First-principles data

Calculations on Na3TeF (space group Pm-3m, no. 221) (external pressure of 4 GPa) with r²SCAN yield a V/N of 18 Å³ per atom. With r²SCAN, we obtain for Ca3MgN (space group Pm-3m) a V/N of 25 Å³ per atom. With PBEsol, we obtain for BIn3N3P (space group Amm2, no. 38) a V/N of 15 Å³ per atom. With PBEsol, we obtain for Mg4K2Cs2Sb3As (space group I4mm, no. 107) a V/N of 33 Å³ per atom.